compound & space group & case & functional & total magnetic moment per atom [μB/atom] & experiment \\
\hline
CsCl-type FeRh (110) & - & 6.4 Å thick layer & optB88-vdW & 2.10 & - \\
FePd & R-3m & (10-10) surface, 6.3 Å film & GGA-PBE & 1.66 & - \\
NiO & - & 2D slab & GGA-PBE & 0.50 & - \\
La$_4$CuNiO$_8$ & Cmmm & - & PBE+U & 0.14 & - \\
half-Heusler NiMnSb (110) & - & 8.3 Å thick layer & GGA-PBE & 1.33 & - \\
TaNbTiVSe$_8$ & P-1 & - & GGA-PBE & 0.19 & - \\
Fe2SeTe & P-6m2 & (11-20) surface, 3.9 Å film & GGA-PBEsol & 0.68 & - \\
CrNb2CN2 & Imm2 & (010) surface, 8.6 Å film & DFT-LDA & 0.40 & - \\
Fe & - & (110)-oriented film, approximately 14 Å thick & DFT-LDA & 2.14 & - \\
LiFeAs & P4/nmm & (100) surface, 3.8 Å film & GGA-PBE & 0.72 & - \\
L12 Ni3Fe & Pm-3m & - & WC & 1.18 & saturation moment per atom = 1.22 μB (single crystal, 300 K, atomically ordered, volume magnetization) \\
PrNi$_2$B$_2$C & I4/mmm & - & r2SCAN meta-GGA & 0.40 & - \\
cesium hexachloroiridate(IV) (Cs2IrCl6) & Fm-3m, #225 & (1 1 1) facet, thickness t = 11.7 Å & GGA-PBEsol & 0.11 & - \\
Fe$_2$Si (001) & I4/mmm & 8.8 Å thick layer & DFT-LDA & 1.01 & - \\
CoNiBr$_4$ & P2/m & - & rev-vdW-DF2 & 0.81 & - \\
CoFe & - & (001) film, about 8 Å thick ({110} on the underlying cubic axes) & revPBE & 2.19 & - \\
NaFeO2 & R-3m & (11-20) surface, 7.1 Å film & RPBE & 0.58 & - \\
NiTiCl$_6$ & R3 & - & GGA-PBEsol & 0.25 & - \\
Co & Fm-3m & (111) surface, 8.1 Å film & GGA-PBE & 1.70 & - \\
MnPtSe4 & - & sheet & PBE+U & 0.50 & - \\
CoNi (001) & Pmmn & 17.1 Å thick layer & GGA-PBEsol & 1.23 & - \\
VFeCoAl & F-43m & (110) surface, 5.9 Å film & DFT-LDA & 0.00 & - \\
fct PtFe (110) & - & 7.6 Å thick layer & GGA-PBE & 1.67 & - \\
FeCo$_2$ (001) & I4/mmm & 15.9 Å thick layer & GGA-PBEsol & 1.97 & - \\